crystal; case; method; remark; result
AlH2(ads) on Al3Ta(110) with Al termination; -; rev-vdW-DF2; -; "net QTAIM charge on the adsorbate -0.38 e; work-function difference between the surface with and without the adsorbate, one adsorbate per 1.4 nm² 0.20 eV; harmonic ν_max of the adsorbate 1844 cm^-1"
Pt(CO)2(ads) on PtSi(011) (b < a < c setting) with outermost Si layer; -; rev-vdW-DF2; -; "net QTAIM charge on the adsorbate -0.44 e; work-function difference between the surface with and without the adsorbate, one adsorbate per 1.58 nm² -0.02 eV; harmonic ν_max of the adsorbate 2025 cm^-1"
HCl on Ta-ended bare θ-TaN(0001); 1.12 intact molecules per nm²; r2SCAN+rVV10; "the surface is metastable, as it has a lower form; at best metastable, as a reacted form is lower in r2SCAN+rVV10"; "net atoms-in-molecules (Bader) charge on the adsorbate -0.04 e; Φ(with adsorbate) − Φ(without adsorbate) -0.71 eV"
W(CO)6 adsorbed on hydroxylated monoclinic ZrO2(-111) with 4.5 × 10¹⁴ bridging OH per cm²; 0.75 intact molecules per nm²; r2SCAN+rVV10; -; "net atoms-in-molecules (Bader) charge on the adsorbate -0.03 e; vacuum-level change caused by the adsorbate -0.22 eV"
SiMe2Cl2 adsorbed on bare CoSi2(111), ending in a Si-Co-Si trilayer; coverage 0.91 per nm², intact; r2SCAN+rVV10; at best metastable, as a reacted form is lower in r2SCAN+rVV10; "net atoms-in-molecules (Bader) charge on the adsorbate -0.03 e; Φ(with adsorbate) − Φ(without adsorbate) -0.61 eV"
trisilylamine adsorbed on a free monolayer of MoS2; 0.72 intact molecules per nm²; r2SCAN+rVV10; -; "net atoms-in-molecules (Bader) charge on the adsorbate 0.01 e; vacuum-level change caused by the adsorbate -0.02 eV"
adsorbed W(CH3)F5 on W(110); -; rev-vdW-DF2; some starts fell apart, so it may be short-lived; "net QTAIM charge on the adsorbate -1.53 e; work-function difference between the surface with and without the adsorbate, one adsorbate per 1.14 nm² 0.71 eV; harmonic ν_max of the adsorbate 3010 cm^-1"
Zr(NEtMe)4 adsorbed on a free monolayer of WSe2; coverage 0.66 per nm², intact; r2SCAN+rVV10; -; "net atoms-in-molecules (Bader) charge on the adsorbate 0.00 e; vacuum-level change caused by the adsorbate -0.17 eV"
SiH2Cl(ads) on NbSi2(10-12) with Si termination; -; rev-vdW-DF2; -; "net QTAIM charge on the adsorbate -0.55 e; work-function difference between the surface with and without the adsorbate, one adsorbate per 1.53 nm² 0.09 eV; harmonic ν_max of the adsorbate 1469 cm^-1"
HfCl4 adsorbed on Si0.5Ge0.5(100) with OH on the Si and H on the Ge of each dimer, on alternate sides of the row; 0.82 intact molecules per nm²; r2SCAN+rVV10; one random arrangement of the alloy; "net atoms-in-molecules (Bader) charge on the adsorbate -0.06 e; vacuum-level change caused by the adsorbate 0.78 eV"
thiophene adsorbed on TiN(111), with a full layer of NH in the places of the next N; coverage 1.08 per nm², intact; r2SCAN+rVV10; an idealized termination; "net atoms-in-molecules (Bader) charge on the adsorbate 0.01 e; Φ(with adsorbate) − Φ(without adsorbate) 0.01 eV"
SiI on the mixed cobalt/silicon-terminated CoSi (100) surface; -; rev-vdW-DF2; some starts fell apart, so it may be short-lived; "net QTAIM charge on the adsorbate -0.01 e; work-function difference between the surface with and without the adsorbate, one adsorbate per 1.17 nm² 0.18 eV; harmonic ν_max of the adsorbate 256 cm^-1"
cyclo-CCHCH(O)CHCH_ads at the Ir(211) surface; -; rev-vdW-DF2; -; "net QTAIM charge on the adsorbate -0.74 e; work-function difference between the surface with and without the adsorbate, one adsorbate per 1.09 nm² -0.39 eV; harmonic ν_max of the adsorbate 3067 cm^-1"
SiMe2Cl2 adsorbed on β-Si3N4(0001) with 6.0 NH2 and 6.0 NH per nm²; coverage 0.67 per nm², intact; r2SCAN+rVV10; -; "net atoms-in-molecules (Bader) charge on the adsorbate -0.01 e; vacuum-level change caused by the adsorbate 0.41 eV"
Ru(10-11) slab carrying adsorbed Ru(cyclo[CH2CHCHCHCHCH]); -; rev-vdW-DF2; -; "net QTAIM charge on the adsorbate -0.38 e; work-function difference between the surface with and without the adsorbate, one adsorbate per 0.93 nm² -1.05 eV; harmonic ν_max of the adsorbate 3047 cm^-1"
HF adsorbed on α-quartz SiO2(10-10) with 7.6 vicinal silanols per nm²; coverage 0.76 per nm², intact; r2SCAN+rVV10; -; "net atoms-in-molecules (Bader) charge on the adsorbate -0.03 e; vacuum-level change caused by the adsorbate 0.18 eV"